Simulation summary

| compound | symmetry | case | method | remark | result |
|---|---|---|---|---|---|
| LiDySe₂ | R-3m, No. 166 | (11-20) slab, 4.0-Å-thick slab | PBEsol+D3(BJ)+U | - | net spin moment 1.24 μB per atom |
| ordered Ga₀.₂₅Al₀.₇₅P₀.₇₅As₀.₂₅ | P3m1, No. 156 | (11-20) slab, 7.8-Å-thick slab | DFT (LDA) | - | CBM depth below vacuum 3.97 eV |
| Ir2ZnGa | Cmmm | - | DFT-r2SCAN | - | near-Fermi-level density of states (DOS, window half-width ≈ 0.4 eV) 0.241 states/eV per atom; isotropic shear modulus μ (Hill approximation) 106.8 GPa; VRH Young's modulus 279.3 GPa; Poisson's ratio (Voigt–Reuss–Hill average) 0.307; longitudinal sound speed in the polycrystalline material 4.923 km/s; speed of sound (shear waves, polycrystal) 2.599 km/s |
| Sc2IrNi3 | R-3m | neutral Ir vacancy, 24-atom cell, from the pure elements | DFT-PBEsol | - | defect formation enthalpy ΔH_f 3.14 eV |
| RuOsTe₄ | P2/m, No. 10 | (110) slab, 9.6-Å-thick slab | DFT-PBEsol | - | valence band maximum below the vacuum level 4.51 eV |
| TiSn3S8 | R-3m | neutral Sn interstitial, 24-atom cell, from the pure elements | DFT (LDA) | doubtful: it includes the strain energy of another functional's geometry | defect formation enthalpy ΔH_f -1.17 eV |
| Nb13Pd3 | Amm2 | Mo substituting for Nb (site 5 of 7), 1 in 26 | r2SCAN+rVV10 | - | ΔE_sub 0.20 eV |
| Sr3YPd8 | Cm | neutral Sr vacancy (next to 12 Pd, 3 Sr and 1 Y), 36-atom cell, from the pure elements | DFT-HSE06 | doubtful: it includes the strain energy of another functional's geometry | defect formation enthalpy ΔH_f 0.67 eV |